Calculations on tetragonal TiTaTc [I4mm] with DFT (r2SCAN) yield a formation energy of -0.4 eV per atom.
With DFT (r2SCAN), we obtain for monoclinic PtSnF8 [C2/c] a magnetic moment of 0.0 μB per atom.